First-principles data

- ReO3-type O3W: r2SCAN (remark: doubtful) hole mass (harmonic mean over directions) 1.650 m_e
- AlGaZnO4 (R3m): PBEsol (remark: doubtful) hole mass (harmonic mean over directions) 1.189 m_e
- BrClK2 (R-3m, No. 166): PBEsol (remark: without LO-TO splitting) highest zone-center phonon 150 cm-1
- S4Se3Zn7 (R3m, No. 160): Stillinger-Weber (force field) (remark: without LO-TO splitting) highest zone-center phonon 459 cm-1